DD-RSH-CAM run on wurtzite GaN (P6_3mc), Li-for-Ga substitution (remark: this charge state isn't settled) finished: d_min(Li–N), q = 0 = 1.91 Å, Li dopant offset from the lattice site at q = 0 = 0.16 Å, d_min(Li–N), q = -1 = 1.97 Å, Li dopant offset from the lattice site at q = -1 = 0.19 Å, d_min(Li–N), q = -2 = 2.00 Å, Li dopant offset from the lattice site at q = -2 = 0.01 Å
r2SCAN run on amorphous InGaZnO4, Zn atom (bonded to 4 O; 3.57 Å from the defect) at an O vacancy (charge +2; the missing O was bonded to 1 In, 1 Ga and 1 Zn; nearest metals Ga at 2.1 Å, Zn at 2.1 Å, In at 2.5 Å, Ga at 3.0 Å and Zn at 3.4 Å) (remark: not checked against measurements; a learned potential made the glass; without the cell's charged background, about 0.2 eV higher per unit of positive charge; with the core hole its sign may differ) finished: Zn 1s binding energy shift without final-state effects, relative to the Zn average in the defect-free film = 0.07 eV, Zn 1s binding energy shift in the initial-state approximation, relative to the same atom without the defect = 0.02 eV
scalar-relativistic r²SCAN run on free pair of neutral neon and bromine atoms, lowest-energy electronic state found finished: highest occupied one-electron energy level at an internuclear separation of 1 Å = -3.43 eV, highest occupied one-electron energy level at an internuclear separation of 1.1 Å = -3.34 eV, highest occupied one-electron energy level at an internuclear separation of 1.2 Å = -3.32 eV, highest occupied one-electron energy level at an internuclear separation of 1.3 Å = -3.41 eV, highest occupied one-electron energy level at an internuclear separation of 1.4 Å = -3.74 eV, highest occupied one-electron energy level at an internuclear separation of 1.5 Å = -4.37 eV
harmonic transition-state theory on rev-vdW-DF2 run on the reaction CH3OH* → CH2OH* + H* on Al-terminated γ-TiAl(110) (remark: this method missed its lab check on barriers) finished: base-10 logarithm of the forward reaction rate constant in s⁻¹ at 200 °C = -3.5, base-10 logarithm of the forward reaction rate constant in s⁻¹ at 300 °C = -0.9, base-10 logarithm of the forward reaction rate constant in s⁻¹ at 400 °C = 1.0, log10 of the reverse reaction rate per site in s⁻¹ at unit coverages and 300 °C = -0.5, log10 of the reactive sticking coefficient at 300 °C = -11.0